Simulation summary

r2SCAN run on monoclinic HfO2 (P21/c), Al on Hf's site next to W on Hf's site, in its lowest form at each charge (remark: the supercell may bias an open shell's anisotropy; not checked against measurements) finished: slope of the formation energy with tensile biaxial strain in the (001) plane (charge 0) = 283 meV/%, slope of the formation energy with tensile strain under uniaxial stress along [100] (charge 0) = 46 meV/%